First-principles data

At the r2SCAN level, AsEuHZn (space group P3m1) shows a μ0M of 1.16 T.